First-principles data

Within hybrid DFT (HSE06), a Ga_Al-N_O pair in alpha-aluminum oxide in R-3c, rhombohedral (charge 0, spin 1/2, about C1 symmetry, nucleus: Al with 5 O at 1.84 to 2.02 Å and 1 N at 2.03 Å, 2.03 Å from the atom with the most spin) (remark: the isotropic part lacks core polarization) is found to have a smallest-magnitude principal value of the ²⁷Al hyperfine tensor of -0.76 MHz, an intermediate-magnitude principal value of the ²⁷Al hyperfine tensor of -0.83 MHz and a ²⁷Al principal hyperfine constant Aii (largest in magnitude) of 10.0 MHz.

Within hybrid DFT (HSE06), an O_N-Zr_Al pair in wurtzite aluminum nitride (charge -1, spin 1/2, about Cs symmetry, nucleus: Al with 4 N at 1.88 to 1.90 Å, 5.32 Å from the atom with the most spin, mean of 2 alike) (remark: the isotropic part lacks core polarization) is found to have a smallest-magnitude principal value of the ²⁷Al hyperfine tensor of 13.3 MHz, an intermediate-magnitude principal value of the ²⁷Al hyperfine tensor of 13.3 MHz and a ²⁷Al principal hyperfine constant Aii (largest in magnitude) of 15.9 MHz.